compound; space group; method; V/N [Å^3/atom]
Ta2CuPdAl2; #12; SevenNet-l3i5 (machine-learned potential); 15.3